DFT results

compound, space group, system, method, Bader effective charge of an individual O atom at a distance of 3.3 Å from the defect center [e], Bader effective charge of an individual Hf atom at a distance of 3.4 Å from the defect center [e], Bader effective charge of an individual O atom at a distance of 3.5 Å from the defect center [e], Bader effective charge of an individual Hf atom at a distance of 3.7 Å from the defect center [e], Bader effective charge of an individual Hf atom at a distance of 3.8 Å from the defect center [e], Bader effective charge of an individual O atom at a distance of 4.2 Å from the defect center [e]
monoclinic HfO2, No. 14, "complex formed by a tin-on-hafnium substitution and copper at an interstitial site (Sn_Hf–Cu_i), charge state -1", r2SCAN, -1.35, 2.62, -1.37, 2.62, 2.63, -1.29